[r²SCAN with HSE06 band edges] ScB2 on 4H-SiC(0001) (remark: this method failed its lab check): barrier height ΦBn = 1.23 eV, barrier height ΦBp = 1.90 eV
[r²SCAN+rVV10] ThTe(100)/CoAsS(010) stack (remark: this method failed a lab check: work of separation): work per unit area to separate the interface into two free surfaces = 3.46 J/m²
[DFT-r2SCAN] interface between a-Ta0.6Hf0.4O2.3 and Si (remark: a learned potential made the glass; this method failed its lab check): gate insulator density ρ_ins = 7.550 g/cm3, relative permittivity of the insulating film at optical frequencies = 4.013
[r²SCAN+rVV10] cubic TaN(100)/ZrRh3(100) stack: work per unit area to separate the interface into two free surfaces = 3.83 J/m², shortest nearest-neighbor distance across the interface = 2.31 Å, contact potential Vc = -1.68 eV
[DFT-r2SCAN] NiSi/Si(001), with Ga segregation: interfacial energy = 1.31 J/m²
[r²SCAN+rVV10] I41/amd ScVO4(101) on Fm-3m BaO(100): work per unit area to separate the interface into two free surfaces = 1.10 J/m², shortest nearest-neighbor distance across the interface = 1.94 Å, interface dipole potential = 0.61 eV
[r²SCAN+rVV10 with HSE06 band edges] Cr2AlC(0001) on top of Si2CN4(100) (remark: this method failed a lab check: a barrier's change between two metals on one substrate): barrier height ΦBn = 2.92 eV, barrier height ΦBp = 2.85 eV
[r²SCAN+rVV10 with HSE06 band edges] NbBO4(100)/cubic ZrO2(111): valence band discontinuity ΔEv (positive if higher in NbBO4) = -0.20 eV, conduction band discontinuity ΔEc (positive if higher in NbBO4) = -0.89 eV
[DFT-r2SCAN] Hf2Ni/AlGaN2(0001): interfacial energy = -1.32 J/m²
[r²SCAN with hybrid band edges] interface between a-Sn0.6Al0.4O1.8 and GaN (remark: a learned potential made the glass; this method failed a lab check: barrier for electrons): CBO (barrier for electrons) = -0.58 eV
[r²SCAN with HSE06 band edges] NbIr3/ZnSe(001) (remark: this method failed its lab check): barrier height ΦBn = 1.72 eV, barrier height ΦBp = 0.57 eV
[r²SCAN with HSE06 band edges] ZrRh3 on GaP(110) (remark: this method failed its lab check): barrier height ΦBn = 0.96 eV, barrier height ΦBp = 1.28 eV
[DFT-r2SCAN] HfN/O-terminated diamond(001): interfacial energy = -4.91 J/m²
[DFT-r2SCAN] CuAl/6H-SiC(0001): interfacial energy = 1.99 J/m²
[r²SCAN with hybrid band edges] amorphous B0.5Sc0.5O0.91N0.39 on GaN (remark: a learned potential made the glass): VBO (barrier for holes) = -0.019 eV
[r²SCAN+rVV10] film of Ni(111) on NaTaO3(001) (remark: this method failed a lab check: a work of adhesion's change between two substrates): reversible work per unit area to separate the interface into two free surfaces = 1.19 J/m², effective work of adhesion min(W_sep, 2γ_metal) = 1.19 J/m², Young's contact angle = 121 °